Ge dangling bond back-bonded to three Si atoms near the SiO2/relaxed Si0.75Ge0.25(001) interface, 0.5 Å into the Si0.75Ge0.25 from interface 2, total charge 0, reaction: Ge• + NH3 → Ge-NH2 + H | HSE06 (remark: one path at one site in one model; the bonds that change differ from those named; the released atom ends up bonded, not free; an end point may not be fully relaxed; the products have a lower arrangement; not checked against measurements) | formation energy of the final state from the neutral dangling bond and gas-phase NH3: 1.43 eV